DFT results

1. low-density amorphous structure of InGaZnO4 at 4.75 grams per cubic centimetre, Zn atom (bonded to 4 O; 3.70 Å from the defect) at an O vacancy (charge +2; the missing O was bonded to 1 In, 1 Ga and 1 Zn; nearest metals Ga at 2.1 Å, In at 2.5 Å, Zn at 2.5 Å, In at 3.3 Å and Ga at 3.4 Å): r2SCAN (remark: such values missed their lab check; a learned potential made the glass) quadrupole coupling C_Q of ⁶⁷Zn -17.2 MHz, field-gradient asymmetry η 0.72